DFT results

| crystal | case | functional | remark | density of states within about 0.2 eV of the Fermi level [states/eV per atom] |
|---|---|---|---|---|
| InAgAu | (001) slab, ~9 Å thick, outermost Au replaced by Sn | hybrid DFT (HSE06) | doubtful | 0.263 |